{"formula": "cubic indium(III) oxide", "case": "complex of a F interstitial defect and a N dopant on an O site (F_i–N_O), charge -1, spin 1/2, about C1 symmetry, nucleus: In with 5 O at 2.14 to 2.29 Å and 1 N at 2.18 Å, 2.18 Å from the atom with the most spin", "xc": "PBEsol on HSE06 geometries", "remark": "a lower, rearranged state exists; the sign means little, as η is near 1", "¹¹⁵In nuclear quadrupole coupling constant [MHz]": 85.6}
{"formula": "InGaZnO4 (IGZO)", "sg": "P2/m", "case": "N interstitial defect (N_i), Ga and Zn ordered in rows, charge +1, spin 1, about Cs symmetry, nucleus: In with 5 O at 2.09 to 2.26 Å and 1 N at 2.26 Å, 2.26 Å from the atom with the most spin, mean of 2 alike", "xc": "DD-PBE0 on HSE06 geometries", "remark": "this charge is never the stable one", "¹¹⁵In nuclear quadrupole coupling constant [MHz]": 179, "∫(ρ↑ − ρ↓) dV over the atom's Voronoi cell [electrons]": 0.029}